First-principles data

formula & symmetry & system & theory & remark & frequency below which phonons carry 50% of the heat [THz] & phonon MFP Λ at κ_cum/κ_L = 50% [nm] \\
\hline
2H-AlN & - & tantalum at the aluminum position (Ta_Al), RTA at 300 K, 1×10^20 uncharged defects per cm³, each with 2 unpaired electrons & r2SCAN + T-matrix and Boltzmann transport & this method missed its lab check; leaves out scattering by the defect's spin or reorientation & 7.1 & 42 \\
β-Si3N4 & - & niobium at the silicon position (Nb_Si), q = +1, defect density 1×10²⁰ cm⁻³, RTA at 300 K, without phonon-carrier scattering & r2SCAN + T-matrix and Boltzmann transport & this method missed its lab check on dopants that give free carriers; the defect's scattering is probably a little low; may not be converged in the phonon mesh; this method makes the pure crystal's conductivity far too high & 2.7 & 260 \\
rhombohedral ZnInGaO4 & R3m, no. 160 & antimony at the indium position (Sb_In), ordered cell, defect charge +2, defect density 1e20 cm⁻³, relaxation time approximation at 300 K, scattering by free carriers not included & PBEsol (partly with r2SCAN force constants) + T-matrix and Boltzmann transport & the same calculation in r2SCAN missed its lab check on dopants that give free carriers; the defect's scattering is probably a little low; the real, disordered material conducts heat much less well & 1.6 & 220 \\
4H-SiC & - & bromine at the carbon position (Br_C), 4H structure at 300 K, h site of the C sublattice, defect charge +3, 1 × 10^20 defects per cm³, scattering by free carriers omitted, single-mode RTA & HSE06 (partly with r2SCAN force constants) + T-matrix and Boltzmann transport & the same calculation in r2SCAN missed its lab check on dopants that give free carriers; the defect's scattering is probably a little low; from a small supercell, whose images affect the defect strongly & 2.4 & 1700 \\
rock-salt MgO & - & phosphorus at the oxygen position (P_O), q = -1, defect density 1×10²⁰ cm⁻³, RTA at 300 K, without phonon-carrier scattering & r2SCAN + T-matrix and Boltzmann transport & this method missed its lab check on dopants that give free carriers; the defect's scattering is probably a little low & 5.0 & 37 \\
cubic diamond (C) & - & silicon at an interstitial site (Si_i), defect charge -1, spin moment 1 μ_B, 1×10²⁰ defects per cm³, 300 K, BTE-RTA, phonon-electron scattering not included & HSE06 (partly with r2SCAN force constants) + T-matrix and Boltzmann transport & the same calculation in r2SCAN missed its lab check on dopants that give free carriers; leaves out scattering by the defect's spin or reorientation; from a small supercell, whose images affect the defect strongly & 4.8 & 2100 \\
zinc-blende GaAs & - & selenium at the arsenic position (Se_As), q = +1, defect density 1×10²⁰ cm⁻³, RTA at 300 K, without phonon-carrier scattering & PBEsol (partly with r2SCAN force constants) + T-matrix and Boltzmann transport & the same calculation in r2SCAN missed its lab check on dopants that give free carriers; the defect's scattering is probably a little low & 1.5 & 230 \\
zinc-blende InP & - & tin at the indium position (Sn_In), q = +1, defect density 1×10²⁰ cm⁻³, RTA at 300 K, without phonon-carrier scattering & r2SCAN + T-matrix and Boltzmann transport & this method missed its lab check on dopants that give free carriers; the defect's scattering is probably a little low & 1.4 & 620 \\
β-Ga2O3 & C2/m, no. 12 & nitrogen at the oxygen position (N_O), threefold (two tetrahedral Ga neighbors) O site, neutral, 1 unpaired electron, 1e20 defects/cm³, 300 K, relaxation-time approximation & PBEsol (partly with r2SCAN force constants) + T-matrix and Boltzmann transport & the same calculation in r2SCAN missed its lab check; leaves out scattering by the defect's spin or reorientation & 2.2 & 76 \\